1. Si3CGe2 (I-4m2), (100)-oriented surface, 5.4 Å thin film: GGA-PBE (remark: doubtful: it includes the strain energy of another functional's geometry) surface energy per unit area 0.97 J/m²
2. Sn2GeSi (Cm), (010)-oriented surface, 8.2 Å thin film: LDA (remark: doubtful: it includes the strain energy of another functional's geometry) surface energy per unit area 0.71 J/m²
3. PtNiSi2 (Pmn21), (100)-oriented surface, 5.2 Å thin film: GGA-PBEsol surface energy per unit area 1.86 J/m²
4. Ti (Fm-3m), (110)-oriented surface, 22.9 Å thin film: LDA (remark: doubtful: it includes the strain energy of another functional's geometry) surface energy per unit area 2.17 J/m²; vs experiment: Ti (P63/mmc): mean surface energy = 1.7 J/m²
5. beta-Sn3N4 (P63/m), (0001)-oriented surface, 3.5 Å thin film: GGA-PBEsol (remark: doubtful: it includes the strain energy of another functional's geometry) surface energy per unit area 0.86 J/m²
6. AlSb (F-43m), (110)-oriented surface, 17.6 Å thin film: GGA-PBEsol (remark: doubtful: it includes the strain energy of another functional's geometry) surface energy per unit area 0.63 J/m²
7. RuVO4 (Cmmm), (010)-oriented surface, 13.1 Å thin film: PET-MAD-S 1.6 (machine-learned potential) surface energy per unit area 0.67 J/m²
8. InN (F-43m), (110)-oriented surface, 10.7 Å thin film: GGA-PBEsol (remark: doubtful: it includes the strain energy of another functional's geometry) surface energy per unit area 1.40 J/m²
9. CuPt-ordered InGaP2 (R3m), (11-20)-oriented surface, 8.0 Å thin film: LAK (remark: doubtful: it includes the strain energy of another functional's geometry) surface energy per unit area 0.73 J/m²
10. B2 AlRu (Pm-3m), (110)-oriented surface, 8.5 Å thin film: MACE-MPA-0 (machine-learned potential) surface energy per unit area 2.28 J/m²
11. ZrTi2N3 (Immm), (010)-oriented surface, 4.4 Å thin film: PET-OMAD-S (machine-learned potential) surface energy per unit area 1.35 J/m²
12. fcc In, (110)-oriented surface, 8.5 Å thin film: PET-OMAD-S (machine-learned potential) surface energy per unit area 0.46 J/m²; vs experiment: In (I4/mmm): mean surface energy = 0.6 J/m²
13. In4GaAs4Sb (R3m), (11-20)-oriented surface, 8.6 Å thin film: PET-OMAD-S (machine-learned potential) surface energy per unit area 0.52 J/m²
14. Cu2Al3 (P-3m1), (0001)-oriented surface, 10.1 Å thin film: PET-OMAD-S (machine-learned potential) surface energy per unit area 1.20 J/m²
15. CsCl-type NiAl, (110)-oriented surface, 12.1 Å thin film: GGA-PBE surface energy per unit area 1.71 J/m²
16. CoNi2Si6 (Immm), (100) surface, 7.6 Å film: GGA-PBEsol surface energy per unit area 1.64 J/m²